DFT results

## BaBAsO5 in P3121, no. 152
a calculation of effective masses (r²SCAN on HSE06's structure, without spin-orbit coupling) results
magnitude of the exchange splitting of the valence band edge: 0.00 eV